Simulation summary

compound	symmetry	theory	remark	magnetic moment per atom [μ_B/atom]
Sm2Ru	Pnma, #62	r2SCAN meta-GGA	4f moments left out	0.00
NiAl2S4	P-3m1, #164	r²SCAN+U+rVV10	the magnetic order is undecided	0.29
Co2As2O5	P-1, #2	r²SCAN+U	the magnetic order is undecided	0.33
RhZn16Sn15As24N8	P1, #1	r2SCAN meta-GGA	-	0.00
BaPm2F8	C2/m, #12	r²SCAN+rVV10	4f moments left out	0.00
marcasite-type copper diselenide	-	r2SCAN meta-GGA	-	0.00
Mg2SiSe4	Pnma, #62	r²SCAN+rVV10	-	0.00
RaCoO3	C2/m	r2SCAN meta-GGA	the magnetic order is undecided	0.20
cadmium cyanamide	I-42d, #122	r²SCAN+rVV10	-	0.00
ScSiO	P4/nmm, #129	r2SCAN meta-GGA	-	0.00
gadolinium tritelluride	Cmcm, #63	optB86b-vdW	the magnetic order is undecided	0.00
calcium orthovanadate	C2/c, #15	r2SCAN meta-GGA	-	0.00
TlAg16Al7B8O32	I-4, #82	HSE06 hybrid DFT	-	0.00
BiAlTeO6	P-31c	r²SCAN+rVV10	-	0.00
CsRe(PO4)2	P-3, #147	r2SCAN meta-GGA	the magnetic order is undecided	0.00
Tb2Sc3Si4	P21/c	r2SCAN meta-GGA	4f moments left out	0.00